Computed values

formula, system, method, remark, transition-state energy of a proton's move on adsorption (relative to the separated reactants) [eV]
"rutile SnO2(110), hydroxylated (terminal OH: 4.7 nm⁻², bridging OH: 4.7 nm⁻²)", "reaction O-H* + MoF6 → O-MoF5* + HF, 1.29 nm² supercell", rev-vdW-DF2//r²SCAN+rVV10, "r2SCAN+rVV10 missed its lab check on barriers; a lower path may exist; a proton moves first, over the path's highest saddle; sensitive to the slab's thickness", -0.10